With r²SCAN+rVV10, we obtain for the interface between Al₃Sc (111) and Ti-terminated 211 MAX-structured Ti₂AlN (0001) a separation work of 3.79 J m-2, a W_ad (capped at 2γ_metal) of 3.00 J m-2, an angle of contact of 0 ° and a film–substrate separation of 2.31 angstrom. With r²SCAN+rVV10, we obtain for P4/nmm AgLaOS(001) on I4/mmm Ca4Bi2O(001) an ideal work of separation (W_sep) of 1.13 J m-2, a shortest interfacial contact distance of 2.76 angstrom and an interfacial dipole energy of -0.116 eV. Calculations on bct In (110) on top of hexagonal MnSb (10-11), coincidence cell 3 with r²SCAN+rVV10 yield an ideal work of separation (W_sep) of 1.40 J m-2, a shortest interfacial contact distance of 2.78 angstrom and a work function difference (In minus MnSb) of 0.652 eV. Calculations on tetragonal TaO₂ (110) on top of tetragonal YSi₂ (001) with r²SCAN+rVV10 yield an ideal work of separation (W_sep) of 1.25 J m-2, a shortest interfacial contact distance of 1.70 angstrom and a work function difference (TaO₂ minus YSi₂) of -0.593 eV. Calculations on I4/mmm Ca4Bi2O(001) on R-3m MgAl2Se4(0001), fit 2 with r²SCAN+rVV10 yield an ideal work of separation (W_sep) of 0.245 J m-2, a shortest interfacial contact distance of 3.46 angstrom and an interfacial dipole energy of 0.169 eV. Calculations on low-BaSi₂O₅ (100) on top of hexagonal WSe₂ (0001) with r²SCAN+rVV10 yield an ideal work of separation (W_sep) of 0.267 J m-2, a shortest interfacial contact distance of 3.47 angstrom and an interfacial dipole energy of -0.204 eV. Calculations on fcc Cu (100) on top of tetragonal PbTiO₃ (100) with r²SCAN+rVV10 (remark: this method failed a lab check: work of separation) yield an ideal work of separation (W_sep) of 1.35 J m-2. Calculations on Fm-3m ZrN(100) on Fm-3m TiC(100) with r²SCAN+rVV10 yield an ideal work of separation (W_sep) of 1.74 J m-2, a shortest interfacial contact distance of 2.48 angstrom and a work function difference (ZrN minus TiC) of -2.41 eV. With r²SCAN+rVV10, we obtain for hexagonal C (0001) on top of cubic ScAs (100) an ideal work of separation (W_sep) of 0.352 J m-2, a shortest interfacial contact distance of 3.61 angstrom and a work function difference (C minus ScAs) of -0.242 eV. With r²SCAN+rVV10, we obtain for β-TeO₃ (01-12) on top of C54 RuAl₂ (001), coincidence cell 2 an ideal work of separation (W_sep) of 3.80 J m-2, a shortest interfacial contact distance of 1.81 angstrom and an interfacial dipole energy of 3.29 eV. Calculations on orthorhombic Mo₂C (010) on top of trigonal SrSb₂O₆ (11-20), coincidence cell 2 with r²SCAN+rVV10 (remark: this method failed a lab check: work of separation) yield an ideal work of separation (W_sep) of 3.48 J m-2. With r²SCAN+rVV10, we obtain for the interface between TiN (001) and Zr-terminated orthorhombic perovskite-structured SrZrO₃ (010) (remark: this method failed a lab check: a work of adhesion's change between two substrates) a separation work of 2.43 J m-2 and a W_ad (capped at 2γ_metal) of 2.43 J m-2. With r²SCAN+rVV10, we obtain for monoclinic SrGa₄O₇ (001) on top of tetragonal SnO₂ (100), coincidence cell 2 an ideal work of separation (W_sep) of 1.82 J m-2, a shortest interfacial contact distance of 1.89 angstrom and an interfacial dipole energy of -0.856 eV. With r²SCAN+rVV10, we obtain for the interface between Cu (111) and rock salt-structured ZrN (001) a separation work of 2.37 J m-2, a W_ad (capped at 2γ_metal) of 2.37 J m-2, an angle of contact of 73.9 ° and a film–substrate separation of 2.48 angstrom. With r²SCAN+rVV10, we obtain for body-centered cubic Na (100) on top of cubic ScB₁₂ (100) an ideal work of separation (W_sep) of 1.33 J m-2, a shortest interfacial contact distance of 2.47 angstrom and a work function difference (Na minus ScB₁₂) of -2.42 eV. Calculations on P-62m Pd2Si(11-21) on P-31m BaSb2O6(11-20) with r²SCAN+rVV10 (remark: this method failed a lab check: work of separation) yield an ideal work of separation (W_sep) of 1.72 J m-2. With r²SCAN+rVV10, we obtain for rhombohedral Bi₂GeTe₄ (0001) on top of tetragonal RbAgO (110) an ideal work of separation (W_sep) of 0.303 J m-2, a shortest interfacial contact distance of 3.40 angstrom and an interfacial dipole energy of 1.17 eV. Calculations on hexagonal C (0001) on top of H-phase Ti₂AlN (0001) with r²SCAN+rVV10 yield an ideal work of separation (W_sep) of 2.37 J m-2, a shortest interfacial contact distance of 2.15 angstrom and a work function difference (C minus Ti₂AlN) of -0.481 eV. Calculations on P21/c MoO2(10-1) on Fm-3m Al(100), fit 4 with r²SCAN+rVV10 yield an ideal work of separation (W_sep) of 2.68 J m-2, a shortest interfacial contact distance of 1.77 angstrom and a work function difference (MoO₂ minus Al) of 0.544 eV. Calculations on Fm-3m TaC(100) on P63/mmc Hf(0001) with r²SCAN+rVV10 yield an ideal work of separation (W_sep) of 3.68 J m-2, a shortest interfacial contact distance of 2.25 angstrom and a work function difference (TaC minus Hf) of -0.971 eV. With r²SCAN+rVV10, we obtain for cubic YSe (100) on top of hexagonal NbN (10-10) an ideal work of separation (W_sep) of 2.10 J m-2, a shortest interfacial contact distance of 2.46 angstrom and a work function difference (YSe minus NbN) of -2.92 eV. Calculations on cubic LuMg (110) on top of orthorhombic Gd₃GaO₆ (110) with r²SCAN+rVV10 (remark: this method failed a lab check: work of separation) yield an ideal work of separation (W_sep) of 2.50 J m-2. Calculations on C2/m TaAs2(20-1) on I4/mmm Ba2HfS4(001) with r²SCAN+rVV10 (remark: this method failed a lab check: work of separation) yield an ideal work of separation (W_sep) of 0.626 J m-2. Calculations on the interface between Cu (111) and wurtzite-structured ZnO (10−10) with r²SCAN+rVV10 (remark: this method failed a lab check: a work of adhesion's change between two substrates) yield a separation work of 1.60 J m-2, a W_ad (capped at 2γ_metal) of 1.60 J m-2 and an angle of contact of 98.0 °.